First-principles data

With r²SCAN, from the optical spectrum, we obtain for AgOsO$_2$Cl$_2$ (Amm2) a plasma energy of the free electrons of 4.45 eV.
Calculations on KGaAs (P-6m2) with r²SCAN, from the optical spectrum yield a plasma energy of the free electrons of 4.64 eV.
With r²SCAN, from the optical spectrum, we obtain for Ca$_2$Pt$_2$Ge (C2/c) a plasma energy of the free electrons of 3.59 eV.
With r²SCAN+rVV10, from the optical spectrum, we obtain for ThB2C (R-3m) a plasma energy of the free electrons of 3.94 eV.
Calculations on CaHf$_2$S$_4$ (P2/m) (wavelength: 633, thickness: 10) with PBEsol, from the optical spectrum yield a plasma energy of the free electrons of 4.27 eV.
With r²SCAN+rVV10, from the optical spectrum, we obtain for CsY$_4$Se$_5$ (P$\bar{6}$m2) a plasma energy of the free electrons of 2.62 eV.
With PBEsol, from the optical spectrum, we obtain for ThNTe (P4/nmm) (wavelength: 633, thickness: 10) a plasma energy of the free electrons of 5.71 eV.
Calculations on Na$_3$Au (Cmme) (wavelength: 633, thickness: 10) with PBEsol, from the optical spectrum yield a plasma energy of the free electrons of 5.49 eV.
With r²SCAN, from the optical spectrum, we obtain for CsCl-type SnTe a plasma energy of the free electrons of 6.38 eV.
With r²SCAN, from the optical spectrum, we obtain for LuIrSi (Pnma) a plasma energy of the free electrons of 2.47 eV.
With r²SCAN, from the optical spectrum, we obtain for CaMgPd (P$\bar{6}$2m) (wavelength: 633, thickness: 10) a plasma energy of the free electrons of 4.36 eV.
With PBE, from the optical spectrum, we obtain for CaSn$_3$ (Pm$\bar{3}$m) (wavelength: 633, thickness: 10) a plasma energy of the free electrons of 4.87 eV.
With r²SCAN, from the optical spectrum, we obtain for KRh$_2$P$_2$ (I4/mmm) a plasma energy of the free electrons of 3.51 eV.
Calculations on Mg2PtSi (P63/mmc) with r²SCAN, from the optical spectrum yield a plasma energy of the free electrons of 4.62 eV.
With r²SCAN+rVV10, from the optical spectrum, we obtain for MgRhH (P4/mmm) a plasma energy of the free electrons of 4.16 eV.
With r²SCAN+rVV10, from the optical spectrum, we obtain for BaAg$_2$Bi$_2$ (P2$_1$/m) a plasma energy of the free electrons of 3.82 eV.